Simulation summary

Compound	Symmetry	Case	Method	Remark	Result
tetragonal TlZnScC2	P-4m2	at 5 GPa	PBE	doubtful	density of states within about 0.2 eV of the Fermi level 0.167 states/eV per atom
LaRu3Si2	P6/mmm	-	PW91	-	density of states within about 0.2 eV of the Fermi level 0.898 states/eV per atom
WC-type NbN	P-6m2	-2.4% biaxial strain in the (0001) plane, other dimensions held	PBE	-	density of states within about 0.2 eV of the Fermi level 0.104 states/eV per atom; energy relative to the unstrained cell 32.74 meV/atom; mean in-plane stress, positive in tension -20.78 GPa
tetragonal IrSr2O4	I4/mmm	at 1.5 GPa	PBE	-	density of states within about 0.2 eV of the Fermi level 0.545 states/eV per atom
tetragonal NiFe3	P4/mmm	-	r2SCAN	-	density of states within about 0.2 eV of the Fermi level 0.613 states/eV per atom; mean Fermi velocity 3.764 10⁵ m/s; spin polarisation near the Fermi level -56.28 %; largest spin moment on one atom 2.901 μB
rhombohedral Cu3Co2	R-3m	-	revTPSS	-	density of states within about 0.2 eV of the Fermi level 0.481 states/eV per atom; spin polarisation near the Fermi level -36.35 %; largest spin moment on one atom 1.630 μB
AlB2-type ScB2	P6/mmm	at 3 GPa	AM05	-	density of states within about 0.2 eV of the Fermi level 0.311 states/eV per atom; mean Fermi velocity 6.070 10⁵ m/s
rhombohedral MgSiPAs	R3m	+3% biaxial strain in the (0001) plane	AM05	-	density of states within about 0.2 eV of the Fermi level 0.325 states/eV per atom; mean Fermi velocity 2.935 10⁵ m/s
tetragonal ZrSe2	I4_1/amd	-	LDA	-	density of states within about 0.2 eV of the Fermi level 0.150 states/eV per atom; energy relative to the P21/c structure 82.70 meV/atom
PdNi3Si4	Pm	+0.75% biaxial strain in the (100) plane	vdW-DF	-	density of states within about 0.2 eV of the Fermi level 0.288 states/eV per atom
shandite-type Pb2Ni3Se2	R-3m	-1.5% biaxial strain in the (10-10) plane	PBEsol	-	density of states within about 0.2 eV of the Fermi level 0.545 states/eV per atom; energy relative to the unstrained cell 2.670 meV/atom; mean in-plane stress, positive in tension -1.558 GPa
orthorhombic NiPt2Co	Pmmm	-	revTPSS	-	density of states within about 0.2 eV of the Fermi level 1.117 states/eV per atom; mean Fermi velocity 3.158 10⁵ m/s; spin polarisation near the Fermi level -59.24 %; largest spin moment on one atom 2.001 μB
hexagonal Al6CuNi	P-6m2	at 3 GPa	LDA	-	density of states within about 0.2 eV of the Fermi level 0.486 states/eV per atom
orthorhombic ZrSi3C4	Pmm2	-	vdW-DF	-	density of states within about 0.2 eV of the Fermi level 0.141 states/eV per atom
monoclinic GaCo2LiO4	C2/m	at 16 GPa	PBE	-	density of states within about 0.2 eV of the Fermi level 0.839 states/eV per atom
trigonal ReVS3Se	P3m1	-	optB88-vdW	-	density of states within about 0.2 eV of the Fermi level 0.730 states/eV per atom; spin polarisation near the Fermi level -5.41 %; largest spin moment on one atom 0.532 μB
hexagonal CdCu2Ni2Ge	P-6m2	-	r²SCAN+rVV10	-	density of states within about 0.2 eV of the Fermi level 0.495 states/eV per atom
tetragonal Pt2PdFe	P4/mmm	on the lattice of FePdNi2	PBEsol	-	density of states within about 0.2 eV of the Fermi level 1.130 states/eV per atom; spin polarisation near the Fermi level -40.36 %; largest spin moment on one atom 2.758 μB
rhombohedral Fe3MoGe4	R3	-	PBEsol	-	density of states within about 0.2 eV of the Fermi level 0.974 states/eV per atom; spin polarisation near the Fermi level -28.41 %; largest spin moment on one atom 1.321 μB
Mo2SbS2	P21/m	-3% biaxial strain in the (001) plane	RPBE	-	density of states within about 0.2 eV of the Fermi level 0.335 states/eV per atom
monoclinic FePd2Co	P2/m	-	r2SCAN	-	density of states within about 0.2 eV of the Fermi level 0.653 states/eV per atom; mean Fermi velocity 4.023 10⁵ m/s; spin polarisation near the Fermi level -62.04 %; largest spin moment on one atom 3.207 μB
MoPt2-type Ni2V	-	-1% uniaxial strain along [100]	SCAN	-	density of states within about 0.2 eV of the Fermi level 0.791 states/eV per atom; mean Fermi velocity 3.750 10⁵ m/s
trigonal ordered Si0.5Sn0.5	P3m1	+2% biaxial strain in the (11-20) plane	LAK	-	density of states within about 0.2 eV of the Fermi level 0.135 states/eV per atom
cubic ZrCuLa2S6	Fm-3m	-	PBE	-	density of states within about 0.2 eV of the Fermi level 0.294 states/eV per atom